BeHgPb$_{2}$As$_{4}$ (I$\bar{4}$2m) | DFT (r2SCAN) | volume 26.5 Å³/atom